Computed values

Compound; Space group; Case; Method; Remark; Result
anatase TiO₂ supercell of 8 formula units with 2 Ti replaced by Bi and 1 O vacancy; -; stress-free P-1 cell, most stable atomic arrangement found, axes from the ideal anatase unit cell (a ≤ b); PBEsol; "the same calculation in PBEsol on the r2SCAN+rVV10 structure missed its lab check; the anatase cell is probably only metastable"; "high-frequency dielectric constant along a 5.70; ion-clamped dielectric constant along b 6.17; ε^∞_cc 5.96"
Ru(C₂H₅)F₄* dissociation into RuF₄* and C₂H₅* on Ru(0001); -; -; optB88-vdW//rev-vdW-DF2; this method puts whole depositions too far uphill; reaction energy relative to isolated adsorbed species, without coadsorbate interactions -0.12 eV
180° domain wall on the (100) plane of Pca2_1 HfO₂; -; with the tetragonal pattern reversed and the polar layers in register, strained across the polar axis by +3% along a and 0% along b; r2SCAN+rVV10; -; "d_mean(Hf) inside a domain 2.160 angstrom; average hafnium bond length at the domain wall 2.168 angstrom; avg. Hf bond length, DW migration TS 2.158 angstrom"
bare Mo(110) versus amorphous TiO2 with 4.1 OH per nm²; -; initial uptake of MoO2Br2 with no inhibitor, precursor at 10 Pa; transition-state theory on r2SCAN+rVV10 (no better than guessing on published processes); "this method missed its lab check on sticking probabilities; first steps on ideal surfaces, not a film's selectivity; one patch of a glass that a learned potential made; this approach missed its lab check on selectivity; uptake on Mo(110) may be too high; uptake on TiO2 may be too high"; "log10[uptake rate on Mo(110) / uptake rate on TiO₂] at 250 °C 0.0; log10[uptake rate on Mo(110) / uptake rate on TiO₂] at 400 °C 0.0; log10[uptake rate on Mo(110) / uptake rate on TiO₂] at 550 °C 0.3"
interstitial Ga atom in organosilicate glass (SiCOH) with one methyl per three Si atoms; -; q = +1, cell-to-cell mean; PBEsol on r2SCAN geometries; "not checked against measurements; the glass is a bond-switching model"; migration barrier over 10 Å from the lowest-energy site 0.50 eV
gas-phase EI fragmentation HfF₃(OH) + e⁻ → [HfF₂(OH)]⁺ + F + 2e⁻; -; -; CCSD(T)//ωB97X-D3(BJ); not checked against measurements; thermochemical threshold at 0 K 14.41 eV
YNiB₄; I4/mmm, tetragonal; r2SCAN lattice parameters and atomic positions; HSE06 + Boltzmann transport with a constant mean free path; "the same calculation in r2SCAN missed its lab check; a component's sign depends on the scattering that is assumed"; "initial slope dρ_H/dB of the ordinary Hall resistivity for B ∥ a at 295 K (negative if electron-like) -1.38 ×10⁻¹⁰ m³/C; weak-field ordinary Hall constant at 295 K for a c-axis field (positive if hole-like) -11.8 ×10⁻¹⁰ m³/C; ordinary Hall effect (OHE) coefficient averaged over orientations at 295 K (weak field, negative for electrons) -4.85 ×10⁻¹⁰ m³/C"
reaction SiH4* + Cl* → SiH3* + HCl* on Si-terminated C54-TiSi2(111) precovered with 10.3 Cl per nm²; -; in-plane cell area 1.36 nm²; harmonic transition-state theory on RPBE//rev-vdW-DF2; "the surface itself rearranges; the layer rearranges into a lower form than its reference; an adsorbed state may be short-lived; the layer has a lower arrangement that the search missed; the layer rearranges into a higher form than its reference, and a lower one may exist; may include a further rebuilding of the surface; a lower path may have been missed; only an estimate, as no saddle converged"; base-10 logarithm of the per-site reverse rate constant in s⁻¹ at 300 °C and unit coverages -3.9
octafluorocyclobutane adsorbed on bare RuAl(110); -; 1.00 intact molecules per nm²; r2SCAN+rVV10; this method missed its lab check; ΔE_ads (negative means binding) -0.41 eV
gaseous WF5(OtBu); -; -; PBE0-D3(BJ); -; "W-F bond distance, center to ligand 1.848 angstrom; W-O bond distance, center to ligand 1.795 angstrom; partial charge on the central W from IAO population analysis 2.37 e; q(W) of the central atom from Bader analysis 3.49 e"
Si dangling bond (backed by two Si and one O) with added H near the interface of HfO2/SiO2 on Si(001) (model 2); -; interface 1 (SiO₂ on the upper Si(001) face), 0.6 Å into the Si; HISS; "one site in one model; shallow levels aren't counted; a lower structure may be missing"; most stable charge state over the full Si bandgap 0.00 e
isolated Li atom on suspended defect-free single-layer 2H-MoS₂, strained 4% biaxially in tension; -; -; rev-vdW-DF2 on r2SCAN+rVV10 geometries; the same calculation in r2SCAN+rVV10 missed its lab check; "E_ads at the most favorable site, referenced to the isolated atom, positive for binding 2.31 eV; ETS − E_free atom for penetration through the sheet 1.32 eV"
cyclo[CH(CH₂CH₃)CH₂CH₂CH₂CH₂] ring adsorbed on Si-terminated IrSi(011) (b < a < c setting); -; -; RPBE//rev-vdW-DF2; the same calculation in rev-vdW-DF2 missed its lab check; "binding energy to the surface (negative if bound) 0.38 eV; E_form using CH₄ gas and H₂ gas as references 6.05 eV"
gas-phase dissociative electron attachment e⁻ + Ge(NMe2)3 → Ge(NMe2)2 + NMe2⁻; -; -; B2GP-PLYP-D3(BJ)//ωB97X-D3(BJ); not checked against measurements; thermochemical threshold at 0 K 0.62 eV
amorphous phase of In-Ga-Zn-O with 2:2:1 cation stoichiometry; -; O atom (bonded to 2 In and 2 Ga at 1.89 to 2.57 Å), defect-free quenched configuration #2; r²SCAN; "such values missed their lab check; a learned potential made the glass"; "¹⁷O quadrupole coupling C_Q (eQV_zz/h) -3.01 MHz; asymmetry parameter of the nuclear quadrupole interaction 0.83"
amorphous In-Zn oxide (In:Zn = 5:1); -; "O atom (bonded to 3 In and 1 Zn; 3.48 Å from the defect) at interstitial H (charge -1; as H on metal; nearest metals In at 1.9 Å, In at 1.9 Å, Zn at 2.8 Å, Zn at 2.9 Å and In at 3.1 Å)"; r²SCAN; "not checked against measurements; a learned potential made the glass; usually not the lowest form at this charge; includes a lasting rearrangement of the glass; without the cell's charged background, about 0.2 eV higher per unit of positive charge; with the core hole its sign may differ"; "initial-state chemical shift of the O 1s binding energy from its mean in the defect-free film 0.43 eV; defect-induced initial-state shift in the O 1s binding energy of the same atom 0.08 eV"
Cl-loss channel forming GeCl(OH)⁻ in DEA to gaseous GeCl₂(OH); -; -; r2SCAN-D4//ωB97X-D3(BJ); not checked against measurements; thermochemical threshold at 0 K 1.17 eV
V_OH defect (one H inside an O vacancy) in a-In-Ga-Zn-O with In:Ga:Zn = 3:1:2; -; site-averaged value; r²SCAN; "a learned potential made the glass; not checked against measurements; in r2SCAN it would probably ionise first at some sites"; "lowest elementary-step barrier for H leaving a metal to become a hydroxyl, charge +1 1.24 eV; min. hopping barrier (single hop), H moving among metals, charge state +1 1.56 eV"
substitutional Hf (Si site, 2.6 Å deep) in Si-terminated RhSi(011) (MnP prototype); -; crystal axes b, a, c in order of increasing length; RPBE on rescaled rev-vdW-DF2 geometries; "the same calculation in rev-vdW-DF2 missed its lab check on pure metals; reference state: a whole plane shifted sideways, so it may depend on the slab's size"; energy of the impurity at this site relative to the same kind of site 4.2 Å deep (negative means more stable here) -0.93 eV
amorphous In-Ga-Zn oxide (In:Ga:Zn = 4:2:3); -; "O atom (bonded to 2 In and 2 Zn; to 2 In and 1 Zn without the defect; 2.73 Å from the defect) at interstitial H (charge -1; as H on metal; nearest metals Zn at 1.6 Å, In at 1.9 Å, In at 2.4 Å, In at 3.1 Å and In at 3.2 Å)"; r²SCAN; "such values missed their lab check; a learned potential made the glass; usually not the lowest form at this charge; includes a lasting rearrangement of the glass"; "¹⁷O quadrupole coupling C_Q (eQV_zz/h) 1.94 MHz; asymmetry parameter of the nuclear quadrupole interaction 0.55"
reactant complex of the gas-phase abstraction MoH2Cp2 + O → MoHCp2 + OH; -; triplet spin state; ωB97X-D3(BJ); -; "ΔS(298 K, 1 bar) relative to separated reactants -100.6 J/(mol K); Mo–O bond length (additional bond between the reactants) 1.91 angstrom; Mayer bond order of the additional Mo–O bond between the two reactants 1.17; Σq_Hirshfeld (atoms of reactant 1) 0.34 e; total spin population on the atoms of the first reactant 1.07"
clean α-MoO₃(010) surface; -; ligand transfer O* + SOCl2 → O-SOCl* + Cl*, which hands Cl to a top Mo atom (originally bonded to 6 O), surface area of 1.29 nm² per cell; HSE06-D3(BJ)//r2SCAN+rVV10; "not checked against measurements; the ligand ends on another atom; the slab may be too thin"; reaction energy relative to the separated reactants, at the most favorable site found 0.50 eV
the product complex of the gas-phase protolysis Ru(EtCp)(dmpd) + N2H4 → Ru(NH2NH)(EtCp) + Hdmpd; -; "singlet; Hdmpd: 2,4-dimethyl-1,3-pentadiene, dmpd: 2,4-dimethylpentadienyl"; r2SCAN-D4//ωB97X-D3(BJ); not checked against measurements; relative enthalpy ΔH at 298 K (isolated reactants taken as zero) 29.1 kJ mol⁻¹
hydrogen interstitial defect in a-In-Zn-O, In/Zn = 1/2; -; q = +1, hydroxyl site: O coordinated by In (2.22 Å), In (2.26 Å), Zn (2.29 Å), next O 1.93 Å away from H; r²SCAN; "a learned potential made the glass; this method's wavenumbers just missed their lab check"; "harmonic vibrational frequency of the O-H stretch 3559 cm-1; r(O–H) 0.973 angstrom; net Bader charge of H 0.57 e"
amorphous Ga-Zn oxide (Ga:Zn = 1:1); -; "Zn atom (neighbours O at 1.93, 2.01, 2.05 and 2.06 Å; H at 1.73 Å; nearest metal Zn at 2.97 Å; 1.73 Å from the defect) at interstitial H (charge 0; as H on metal; nearest metals Zn at 1.7 Å, Zn at 2.0 Å, Ga at 3.0 Å, Ga at 3.1 Å and Ga at 3.1 Å)"; r²SCAN; "a learned potential made the glass; this form is never the stable one in HSE06"; "s-projected atomic spin population (PAW sphere) -0.001 electrons; spin-up minus spin-down p occupancy of the atom's PAW sphere 0.005 electrons; spin-up minus spin-down d occupation in the atom's PAW sphere 0.096 electrons"
amorphous phase of In-Ga-Zn-O with 1:1:4 cation stoichiometry; -; O atom (bonded to 1 In, 1 Ga and 1 Zn at 1.82 to 2.21 Å), defect-free quenched configuration #2; LAK on r2SCAN geometries; "such values missed their lab check; a learned potential made the glass"; ¹⁷O quadrupole coupling C_Q (eQV_zz/h) 4.93 MHz
amorphous InGaZnO₄ with a low mass density of 5.53 g cm⁻³; -; O atom (bonded to 2 Ga and 1 Zn at 1.83 to 2.02 Å), defect-free quenched configuration #3; LAK on r2SCAN geometries; "such values missed their lab check; a learned potential made the glass"; ¹⁷O quadrupole coupling C_Q (eQV_zz/h) 3.41 MHz
wurtzite Zn0.67Mg0.33O with Zr on 4.17% of the cation sites and compensating vacancies on 4.17% of the cation sites; -; stress-free, one quasi-random Zn28Mg16Zr2O48 cell; LDA; not checked against measurements; thickness coupling coefficient kt² 18.3 %
Si-I; -; V_Si-Au_Si associate, net charge -1 e; r²SCAN; "such values missed their lab check; one k-point can split like atoms by about 0.3 eV; the frozen core may make Si's shifts 10 to 20% too large"; "mean initial-state Si 2p binding energy shift of 6 atoms at 2.7 Å from the defect centre, relative to the pristine crystal 0.02 eV; mean initial-state Si 2p binding energy shift of 8 atoms at 4.0 Å from the defect centre, relative to the pristine crystal -0.37 eV; mean initial-state Si 2p binding energy shift of 6 atoms at 4.7 Å from the defect centre, relative to the pristine crystal -0.13 eV"
Mo; Im-3m; solute Si on the (110) surface, unreconstructed, with the step along [1-11], on the vicinal (5 4 -1) surface with terraces 11.5 Å wide, one Si per 8.1 Å of step, relative to Si in place of a top-layer Mo atom in the terrace's middle; r2SCAN+rVV10 on rescaled PBEsol geometries; not checked against measurements; "site energy of the solute embedded in the step edge in place of one molybdenum atom -0.30 eV; site energy of the solute embedded in the lower terrace in place of a top-layer molybdenum atom at the step foot 0.89 eV; site energy of the solute adsorbed at the step, with a bulk reservoir for the extra molybdenum atom 0.14 eV; site energy as a terrace adatom (extra Mo atom referenced to the bulk) 0.94 eV"
gaseous CoCp(CNMe); -; name: (cyclopentadienyl)(methyl isocyanide)cobalt; r2SCAN-D4//ωB97X-D3(BJ); not checked against measurements; "adiabatic ionization potential 6.39 eV; adiabatic electron affinity EA_ad 0.71 eV; vertical detachment energy of the anion 1.08 eV"
CuAl; C2/m, monoclinic; single Cu self-diffusion hop by the vacancy mechanism, 2.54 Å hop from Wyckoff site 2a to the Wyckoff 4i site of Cu with shortest bond 2.49 Å (to Al), jump vector (0.11, 0, -0.23) in fractional coordinates, cell angle β = 125°; RPBE; not checked against measurements; "migration barrier 0.94 eV; reverse migration barrier 0.68 eV"